Computed values

At the HSE03 level, a freestanding sheet of Ta$_{2}$NiF$_{12}$ (space group #2) (1L nanosheet) shows an E$_{vac}$ − E$_{VBM}$ of 10.13 eV.

According to DFT-r2SCAN, a freestanding sheet of ordered HfS$_{1.5}$Te$_{0.5}$ has an E$_{vac}$ − E$_{VBM}$ of 5.27 eV.

At the DFT-HSE06 level, a PdRb$_{2}$Br$_{4}$Cl$_{2}$(101) slab (space group #139) (11.8 Å slab) shows an E$_{vac}$ − E$_{VBM}$ of 6.90 eV.

According to LAK, a germanium(100) slab (space group #96) (H-terminated 11.9 Å slab) has an E$_{vac}$ − E$_{VBM}$ of 5.09 eV.

According to HSEsol, the (100) surface of In4GaAs5 (space group I-4) (9.5 Å film) has an E$_{vac}$ − E$_{VBM}$ of 4.97 eV.

At the WC level, a CsBr$_{2}$(110) slab (space group #139) (3.4 Å slab) shows an E$_{vac}$ − E$_{VBM}$ of 5.27 eV.

According to optPBE-vdW, the (010) surface of InAl3AsSb3 (space group Cm) (8.7 Å film) has an E$_{vac}$ − E$_{VBM}$ of 5.11 eV.

According to DFT-HSE06, a Zn$_{3}$Hg$_{2}$SeTe$_{4}$(11-20) slab (space group #160) (8.7 Å slab) has an E$_{vac}$ − E$_{VBM}$ of 5.69 eV.

At the DFT-PBEsol level, a CuGeSiP$_{3}$(010) slab (space group #8) (3.7 Å slab) shows an E$_{vac}$ − E$_{VBM}$ of 5.24 eV.

According to DFT-r2SCAN, the (11-20) surface of MgCdZn3Te5 (space group R3m) (8.8 Å film) has an E$_{vac}$ − E$_{VBM}$ of 5.61 eV.

At the HSE12s level, a HgCu$_{2}$GeSSe$_{3}$(010) slab (space group #8) (8.0 Å slab) shows an E$_{vac}$ − E$_{VBM}$ of 6.40 eV.

At the DFT-r2SCAN level, a Cd$_{2}$MgS$_{3}$(010) slab (space group #36) (3.5 Å slab) shows an E$_{vac}$ − E$_{VBM}$ of 6.21 eV.

At the DFT-PBEsol level, a cadmium(II) oxide(110) slab (space group #223) (8.8 Å slab) shows an E$_{vac}$ − E$_{VBM}$ of 5.77 eV.

According to DFT-HSE06, a stannite HgCu$_{2}$GeS$_{4}$(100) slab (space group #121) (5.5 Å slab) has an E$_{vac}$ − E$_{VBM}$ of 6.32 eV.

According to DFT-r2SCAN, the (001) surface of CuTa2O6 (space group P-1) (11.9 Å film) (remark: not the ground state) has an E$_{vac}$ − E$_{VBM}$ of 5.42 eV.

According to DFT-r2SCAN, a Na$_{2}$FrP(100) slab (space group #59) (5.0 Å slab) has an E$_{vac}$ − E$_{VBM}$ of 2.26 eV.

According to DFT-r2SCAN, a ZrNa$_{2}$Se$_{3}$(010) slab (space group #12) (6.0 Å slab) has an E$_{vac}$ − E$_{VBM}$ of 5.71 eV.

At the DFT-HSE06 level, a selenium substitutional on sulfur in a sheet of zirconium(IV) sulfide (2.08% Se doping) shows an E$_{vac}$ − E$_{VBM}$ of 7.08 eV.

At the HSE12s level, a Bi$_{3}$AsSe$_{3}$(010) slab (space group #11) (10.5 Å slab) shows an E$_{vac}$ − E$_{VBM}$ of 5.02 eV.

According to HSEsol, an ordered Si$_{0.5}$Sn$_{0.5}$(001) slab (space group #199) (H-terminated 7.1 Å slab) has an E$_{vac}$ − E$_{VBM}$ of 4.45 eV.

According to HSEsol, a sheet of Bi2Sb4SeTe8 (space group C2/m) (1 layer) has an E$_{vac}$ − E$_{VBM}$ of 5.34 eV.

At the DFT-HSE06 level, a TiNiLa$_{2}$O$_{6}$(11-20) slab (space group #148) (8.3 Å slab) (remark: not the ground state) shows an E$_{vac}$ − E$_{VBM}$ of 6.30 eV.

According to r2SCAN+rVV10, a TaTiO$_{4}$(001) slab (space group #13) (10.0 Å slab) has an E$_{vac}$ − E$_{VBM}$ of 3.85 eV.

According to EV93, a zinc cyanamide(110) slab (space group #122) (12.4 Å slab) has an E$_{vac}$ − E$_{VBM}$ of 5.64 eV.

At the HISS+SOC level, a Cu$_{2}$BeI$_{4}$(101) slab (space group #121) (15.8 Å slab) shows an E$_{vac}$ − E$_{VBM}$ of 6.37 eV.

At the sX-LDA level, a freestanding sheet of ZrIn$_{2}$Se$_{3}$ (space group #11) (1L nanosheet) shows an E$_{vac}$ − E$_{VBM}$ of 4.51 eV.

At the DFT-PBEsol level, an InLiK$_{2}$As$_{2}$(110) slab (space group #64) (4.9 Å slab) shows an E$_{vac}$ − E$_{VBM}$ of 3.29 eV.

At the DFT-HSE06 level, a zinc germanium nitride(110) slab (space group #122) (6.4 Å slab) shows an E$_{vac}$ − E$_{VBM}$ of 6.51 eV.

According to HSEsol, the (100) surface of PdTl2Br2Cl4 (space group I4/mmm) (13.9 Å film) has an E$_{vac}$ − E$_{VBM}$ of 7.68 eV.

At the DFT-PBEsol level, the (100) surface of CuInS2 (space group Pnma) (12.8 Å film) shows an E$_{vac}$ − E$_{VBM}$ of 5.67 eV. Measurements on CuInS2 (I-42d) find an ionisation energy of 5.05 eV.

At the DFT-r2SCAN level, a CdPb$_{2}$SeTe$_{2}$(110) slab (space group #12) (4.2 Å slab) shows an E$_{vac}$ − E$_{VBM}$ of 5.02 eV.

According to rVV10, a sheet of SnGeSTe (space group Pm) (1 layer) (remark: doubtful) has an E$_{vac}$ − E$_{VBM}$ of 4.74 eV.